Simulation summary

Formula & Symmetry & Method & Remark & E$_{form}$ [eV/atom] \\
\hline
Mg2ZnHgSSe3 & Pm & DFT-r2SCAN & doubtful: it includes the strain energy of another functional's geometry & -1.04 \\